Calculated properties

SiH3CH3 on Ni/Si-terminated NiSi(111) with preadsorbed acac (1.9 nm⁻²), 1.54 nm² cell, acac: acetylacetonate by rev-vdW-DF2 (remark: this method missed its lab check on clean surfaces) -> adsorption energy E_ads (negative = bound) -0.40 eV